According to HISS, substitutional carbon (C_O) with additional hydrogen near the a-SiO2/a-InGaZnO4 heterointerface (a-InGaZnO4 side of interface 2, d = 6.4 Å) (remark: one site in one model; one charge is only metastable; includes a wider rearrangement of the stack; an unsure charge correction; its depth differs with its charge; the same calculation in HSE06 missed its lab check) has a thermodynamic transition level ε(+7/+6) relative to the valence band maximum of amorphous InGaZnO4 of 6.00 eV and a thermodynamic transition level ε(+5/+4) relative to the valence band maximum of amorphous InGaZnO4 of 5.55 eV.